First-principles data

## Hf₀.₅Zr₀.₅O₂ + 6.25 at.% Ba (cation basis), orthorhombic Pbca, antipolar, with 3.12% of O sites empty to balance the dopant charge, 0 GPa, Hf₁₅Zr₁₅Ba₂O₆₂ quasirandom supercell, single configuration
DFT (r2SCAN) results
remark: not checked against measurements
energy relative to the polar orthorhombic Pca2_1 phase: -22.8 meV per formula unit

## α-cristobalite SiO2(101) with 4.9 single silanols per nm², surface O atom (bonded to Si, and to Si of the adsorbate; 0.1 Å above the adsorbate-free surface's top heavy atom) beside the adsorbed product of the step O-SiH2(NEt2)* + H → O-SiH2* + HNEt2 (earlier: SiH2(NEt2)2 binds at O-H and loses NEt2 as HNEt2), coverage 0.61 per nm²
r2SCAN+rVV10 results
remark: the product may have lower forms
O–Si bond length: 1.61 angstrom
O–Si(ads) bond length: 1.63 angstrom

## fcc rhodium (111) junction with a 4-atomic-plane rock-salt TiN(001) liner, stack listed bottom to top, 16:11:16 surface unit cells, maximum strain 1.6%, twist between close-packed rows of successive crystals 4° then 4°, leads twinned
RPBE results
remark: the same calculation in r2SCAN missed its lab check; an idealized interface
adhesion strength as work of adhesion, TiN to overlying Rh: 1.40 J m⁻²

## clean (001)-oriented C54 TiSi₂ surface, surface Ti atom (bonded to 7 Si, and to F of the adsorbate; 0.2 Å above the adsorbate-free surface's top heavy atom; one of 2 alike) beside reacted XeF2 (split into Xe (on Ti) and 2 × F (on Ti)), adsorption density 0.64 nm⁻²
r2SCAN on r2SCAN+rVV10 geometries results
remark: the thin slab distorts; the surface is metastable, as it has a lower form; other products may be lower
Bader effective charge of titanium in the ground state: 1.51 e
q_Bader(Ti) with the core hole (hole charge included): 1.10 e

## gallium nitride, N self-interstitial (Nᵢ), q = 0, point group Cs
HSE06 at r2SCAN's lattice results
nitrogen–nitrogen bond distance in the defect centre: 1.341 angstrom

## silicon [Fd3̄m], Al_Si at the (111) extrinsic stacking fault, 0 charge state, its own carrier present, heavy-doping regime
PBEsol on rescaled r2SCAN geometries (VASP) results
remark: not checked against measurements
E_seg at the site nearest the fault plane, negative for binding: -0.081 eV
segregation energy at the lowest-energy site near the fault (negative = bound): -0.080 eV

## a-Y₂Si₂O₇, reaction Y-O + H2O → Y-OH + H-O of one molecule with one Y-O bond, one typical reaction site, bond length 2.31 Å, first shell of the attacked Y: 7 O, of the leaving O: 1 Si and 2 Y at 87° and 127° to the bond
r2SCAN+rVV10 results
remark: this method missed its lab check on reaction energies; a learned potential made the glass; other bonds change too; the search is unsure in glasses with a metal; the attacked bond doesn't fully break
reaction energy relative to the gas-phase molecule and the pristine glass (negative = exothermic): -0.03 eV

## carbon [Fd3̄m], Bi at a substitutional site (Bi_{C}), q = +1, n_def = 1 × 10²⁰ cm⁻³, no scattering by free carriers
r2SCAN + T-matrix and Boltzmann transport results
remark: this method missed its lab check on dopants that give free carriers
average phonon-defect scattering rate at 4 THz due to the mass difference only: 44 ns⁻¹
average phonon-defect scattering rate at 6 THz due to the mass difference only: 1500 ns⁻¹
average phonon-defect scattering rate at 8 THz due to the mass difference only: 180 ns⁻¹
average phonon-defect scattering rate at 12 THz due to the mass difference only: 70 ns⁻¹
average phonon-defect scattering rate at 16 THz due to the mass difference only: 53 ns⁻¹
average phonon-defect scattering rate at 24 THz due to the mass difference only: 76 ns⁻¹

## HfCp2Me2 adsorbed on β-Si3N4(0001) with 6.0 NH2 and 6.0 NH per nm², intact molecule, surface coverage 0.67 nm^-2
r2SCAN+rVV10 results
Q_Bader(adsorbate), net: -0.01 e
vacuum-level change caused by the adsorbate: 0.22 eV

## HfRe₂ [P6₃/mmc], r2SCAN-optimized geometry
PBEsol + Boltzmann transport with a constant relaxation time results
remark: the same calculation in r2SCAN missed its lab check on Hall coefficients for a constant mean free path
295 K ordinary Hall coeff. (low field, B along a, − for electrons, + for holes): -1.31 ×10⁻¹⁰ m³/C
low-field ordinary Hall coefficient R_H at 295 K for B ∥ c: 4.66 ×10⁻¹⁰ m³/C
ordinary Hall effect (OHE) coefficient averaged over orientations at 295 K (weak field, negative for electrons): 0.682 ×10⁻¹⁰ m³/C

## an adlayer of CH3 on Mo(110), 1.12 nm² cell
rev-vdW-DF2 results
remark: a forced packing, past saturation
work function Φ at 11.6 nm⁻²: 3.89 eV
mean net charge per adsorbate from Bader analysis, coverage 11.6 per nm²: -0.45 e

## SnO₂ (anatase), unstressed I41/amd structure
DFT-PBEsol results
remark: not checked against measurements
lowest zone-centre optical mode frequency (24-atom cell, LO–TO splitting neglected): 51 1/cm
Gamma-point frequency of the top optical branch (24-atom cell, nonanalytic term omitted): 723 1/cm

## Ca₂Pd₂Ga [C2/c], structure optimized with r2SCAN, axes chosen so that a > c > b
LAK + Boltzmann transport with a constant mean free path results
remark: the same calculation in r2SCAN missed its lab check; the mean Hall coefficient's sign depends on the scattering that is assumed; so anisotropic that a polycrystal's value can lie far from the mean
ordinary Hall effect (OHE) coefficient averaged over orientations at 295 K (weak field, negative for electrons): 5.48 ×10⁻¹⁰ m³/C

## polar orthorhombic (Pca21) Hf0.5Zr0.5O2 with La on 3.12% of the cation sites, Y on 3.12% of the cation sites and compensating vacancies on 1.56% of the O sites, stress-free, one quasi-random Hf15Zr15LaYO63 cell
r2SCAN+rVV10 results
orientationally averaged static dielectric constant, clamped cell: 23.3
ε_11^S (static, a = long axis): 20.6
static dielectric constant along b at fixed strain: 24.3
static k value along the polar c axis at fixed strain: 25.1

## a-Al₂O₃ with a surface OH coverage of 7.2 per nm², reaction O-H* + Hf(OtBu)4 → O-Hf(OtBu)3* + tBuOH (Hf(OtBu)4 = tetrakis(tert-butoxo)hafnium), 2.22 nm² surface unit cell, gas-phase pressure of 10 Pa
transition-state theory on optB88-vdW//r2SCAN+rVV10 results
remark: r2SCAN+rVV10 missed its lab check on sticking probabilities; an approximate top, which may be no true saddle; one patch of a glass that a learned potential made; other bonds change too; the slab has a lower form
log10 k_r (reverse reaction, k_r in s⁻¹) at 250 °C: 10.2
log10 of the reaction probability at 250 °C: 0.0

## monoclinic hafnium oxide, S substituting for O (S_{O}), at the O site with 3 Hf neighbors (average distance 2.08 Å), spin moment 0 μB in the +8 charge state and 1 μB in the +7 charge state
HISS results
remark: it has rearranged away from the named sites; the same atoms are lower as another defect; one charge is never the lowest (negative U); an unsure charge correction; this method missed its lab check
transition level ε(8+/7+) measured from the VBM: 1.94 eV
transition level ε(8+/7+) measured down from the CBM: 4.64 eV